{"compound": "MgCdRh2N2", "space_group": "P4/mmm", "method": "DFT-HSE06", "density of states within about 0.2 eV of the Fermi level [states/eV per atom]": 0.361, "shear modulus (Hill average) [GPa]": 54.01, "Young's modulus (Hill average) [GPa]": 143.9, "elastic constant C11 [GPa]": 156.3, "elastic constant C12 [GPa]": 67.48, "elastic constant C13 [GPa]": 111.0}
{"compound": "BaLaRu2Ge2", "space_group": "P4mm", "method": "HSE12s", "density of states within about 0.2 eV of the Fermi level [states/eV per atom]": 0.566}